First-principles data

tungsten aluminum nitride W₂AlN [P6₃/mmc, hexagonal], neutral W_Al defect, supercell of 32 atoms by GGA-PBEsol => mean radial displacement of the defect's first coordination shell (positive outward) 0.002 Å, largest displacement of a host atom 0.057 Å
InBi₂SbTe₃Se₃ [Cm, monoclinic] by HSE06@PBE => computed minimum direct band gap 0.551 eV
Si3C2Ge [C2221] by HSE06@PBE => computed minimum direct band gap 0.971 eV
ordered In₀.₅Ga₁.₅O₃ [R3, rhombohedral] by GGA-PBEsol => formation energy -1.83 eV atom⁻¹
nickel indium antimonide Ni₄InSb [P6̄m2, hexagonal], (112̄0)-oriented surface, 6.3 Å thin film by PET-OMat-S (machine-learned potential) => surface energy 1.02 J/m^2
Hf3ZrCN3 [R3m], B substituting for C, 1 in 4 by GGA-PBEsol => DOS within ~0.4 eV of EF 0.270 states/eV per atom
chalcopyrite InLiSe₂, (110)-oriented surface, 4.2 Å thin film by revTPSS => E_vac − E_CBM 3.49 eV
W3Mo2 [C2/m], (100) surface, 6.4 Å film by GGA-PBE => DOS within ~0.2 eV of EF 0.975 states/eV per atom